| crystal | space group | case | method | remark | net magnetic moment [μB per atom] | experiment |
|---|---|---|---|---|---|---|
| Hf2CrRh | P4/mmm | - | mTASK | - | 0.26 | - |
| CrAl | Fd-3m | - | r²SCAN | - | 0.00 | - |
| beta-Cu2As2O7 | - | ε_[001] = -1.6%, uniaxial | LDA | doubtful: the run may have ended in a false, metastable or unconverged electronic or spin state | 0.00 | - |
| BiNi2GaO6 | R3 | -2.4% biaxial strain in the (11-20) plane | GGA-PBEsol | - | 0.19 | - |
| Pt3Ni4Cu | I4/mmm | P = 10 GPa | rVV10 | - | 0.41 | - |
| MnCo2Al3 | I4/mmm | - | r2SCAN+SOC | doubtful: the run may have ended in a false, metastable or unconverged electronic or spin state | 0.67 | - |
| Na3PuO4 | Fmmm | - | r²SCAN | - | 0.38 | - |
| CuAlF6 | P-3 | -2.4% biaxial strain in the (0001) plane, other dimensions held | HSE | doubtful | 0.08 | - |
| MoMnGaC | P-3m1 | - | rMGGAC | - | 0.64 | - |
| Fe2WCSn | P4/mmm | +1% equibiaxial strain in (001) | mBEEF | - | 0.78 | - |
| MoCo3 | P-6m2 | - | GGA-PBEsol | - | 0.95 | - |
| MnCoPd2Ni2 | P2/m | +0.75% uniaxial strain along [010] | HISS | doubtful: the cell isn't fully relaxed | 1.46 | - |
| FePt2Ni | P4/mmm | - | PBEsol+SOC | - | 0.96 | - |
| VNi | I4_1/amd | - | r²SCAN | - | 0.78 | - |
| HfFe5 | F-43m | +1% biaxial strain in the (001) plane | GGA-PBEsol | - | 1.69 | - |
| Ti3IrCo2 | P-3m1 | - | OFR2 | - | 0.44 | - |
| Hf2TiVO8 | Pmm2 | - | SCAN | - | 0.08 | - |
| Na2CoNiO4 | C2/m | +5.4% [100]/[010] shear strain | GGA-PBEsol | - | 0.12 | - |
| Ce2Ru2Al2C | C2/m | - | HSE03 | - | 0.29 | - |
| Ni3IrPt4 | I4/mmm | - | WC | - | 0.35 | - |
| NpNi2 | R-3m | - | HSE | - | 0.00 | NpNi2 (cubic Laves phase (MgCu2 type), Fd-3m): saturation moment per atom 0.333 μB (magnetization) |
| Mn4CuC2As | P-6m2 | - | HSE | - | 1.69 | - |
| FeCo2PtN | P4/mmm | P = 12 GPa | GGA-PBEsol | - | 1.15 | - |
| Co5PdFe2 | R3m | - | r²SCAN | - | 1.92 | - |